r²SCAN run on cadmium sulfide (CdS) (P4_2/mnm, #136), -1.2% uniaxial strain along [110] finished: average lateral strain = 0.384 %
GGA-PBEsol run on Al4In3P7 (R3m, #160), +1.2% uniaxial strain along [1-100] finished: average lateral strain = -0.322 %
r²SCAN run on Zr2S (P63/mmc), -0.75% uniaxial strain along [0001] finished: average lateral strain = 0.217 %
r2SCAN+D3(BJ) run on Bi2Cu2O2SSe (P4mm, #99), -1.2% uniaxial strain along [001] finished: average lateral strain = 0.351 %
HSE run on Cd5S3Te2 (I-4m2, #119), -1.5% uniaxial strain along [001] finished: average lateral strain = 0.594 %
r²SCAN run on Hf3Al2B4 (R32), +1.6% uniaxial strain along [1-100] finished: average lateral strain = -0.410 %
r²SCAN run on B4P3Sb (P3m1, #156), -0.5% uniaxial strain along [1-100] finished: average lateral strain = 0.040 %
r²SCAN run on AlBP2 (P3m1, #156), -2% uniaxial strain along [11-20] finished: average lateral strain = 0.325 %
r²SCAN run on MnIr2 (Cmmm), +2.4% uniaxial strain along [010] finished: average lateral strain = -0.676 %
HSE run on Cd3MgTe4 (P3m1, #156), +2% uniaxial strain along [1-100] finished: average lateral strain = -0.649 %
r²SCAN run on NiAs-type niobium monosulfide, +2% uniaxial strain along [1-100] finished: average lateral strain = -0.621 %
GGA-PBEsol run on MnSrGe (P4/nmm, #129), -2% uniaxial strain along [001] finished: average lateral strain = 0.323 %
r²SCAN run on PbCs2Cl2At2 (I4/mmm, #139), -2% uniaxial strain along [110] finished: average lateral strain = 0.570 %
HSE run on TiAl2MgO6 (R3, #146), -3.6% uniaxial strain along [0001] finished: average lateral strain = 0.729 %
r²SCAN run on platinum ditelluride (PtTe2) (P-3m1, #164), -0.5% uniaxial strain along [11-20] finished: average lateral strain = 0.253 %
r²SCAN run on Al5In2P3As4 (R3m, #160), -3% uniaxial strain along [0001] finished: average lateral strain = 0.663 %